1. TaSe4Cl6 (P-1): r2SCAN+rVV10 mean Bader atomic volume of tantalum 10.8 Å³, mean Bader atomic volume of selenium 28.6 Å³, mean Bader atomic volume of chlorine 29.7 Å³
2. AuCu3-type In3Y (Pm-3m): r2SCAN mean Bader atomic volume of yttrium 17.3 Å³, mean Bader atomic volume of indium 27.0 Å³
3. orthorhombic Cu3LaSi (Cmcm): r2SCAN mean Bader atomic volume of lanthanum 21.0 Å³, mean Bader atomic volume of copper 15.5 Å³, mean Bader atomic volume of silicon 18.4 Å³
4. monoclinic GaLaZn11 (C2/m): r2SCAN mean Bader atomic volume of lanthanum 21.9 Å³, mean Bader atomic volume of zinc 15.3 Å³, mean Bader atomic volume of gallium 16.9 Å³